First-principles data

Within WC, Cd substituting for Mg (next to 1 Mg, 3 Ru and 12 Zn) in Mg3RuZn8 in P3m1 (1 in 9) is found to have a density of states within about 0.4 eV of the Fermi level of 0.249 states/eV per atom.
V_Sc⁰ (next to 7 Ag, 1 Bi and 6 Sc) in intermetallic Sc₆Ag₅Bi in Immm (24-atom cell) was studied in r²SCAN+SOC, where its density of states within about 0.4 eV of the Fermi level equals 0.791 states/eV per atom.
Rb₂OsO₂F₄ in C2/m was studied in LDA (remark: doubtful: it includes the strain energy of another functional's geometry), where its formation energy equals -2.24 eV/atom.
V_N⁰ (next to 6 V) in Zr₄V₂C₃N₃ in P3m1 (36-atom cell, from the pure elements) was studied in r2SCAN, where its formation energy equals 1.13 eV.
Within BEEF-vdW, Ge_In (site 1 of 4) in ordered In₀.₅Ga₀.₅P₀.₇₅As₀.₂₅ in Pm (1 in 8) (remark: doubtful) is found to have a net spin moment of the cell of 0.219 μB and a largest spin moment on one atom of 0.034 μB.
Within r2SCAN, Zn_In in InPS₂Se₂ in P1 (1 in 6) is found to have a lattice constant a of 5.844 Å, a lattice constant b of 5.842 Å, a lattice constant c of 6.129 Å, a mean distance from the doped site to its 4 nearest neighbours of 2.416 Å and a change in volume per atom of -1.869 %.
ordered MgGeSb₀.₅AsP₀.₅ in C2 was studied in HSE12, where its mean electron effective mass equals 0.16 m_e.
Within SevenNet-l3i5 (machine-learned potential), Mg_Cu⁰ in intermetallic MgScCu₂Ga₂ in P3̄m1 (36-atom cell, from the pure elements) is found to have a formation energy of 0.47 eV.